Q: What does PBEsol give for Zr2Ni2Sn (space group Cmmm)?
A: The lowest ω_opt(Γ) (< 0 if imaginary) is 92.18 1/cm.